First-principles data

amorphous InGaZnO4 (cooled at 270 K/ps), O atom (bonded to 1 In, 1 Ga and 1 Zn; 3.65 Å from the defect) at an O vacancy holding two H (charge 0; as two H on metals; the missing O was bonded to 2 In, 1 Ga and 1 Zn; nearest metals Ga at 1.8 Å, In at 2.2 Å, In at 2.3 Å, Zn at 2.3 Å and In at 3.6 Å) by DFT-r2SCAN (remark: such values missed their lab check; a learned potential made the glass) => ¹⁷O NMR quadrupolar coupling parameter C_Q 3.90 MHz, quadrupole asymmetry parameter η 0.39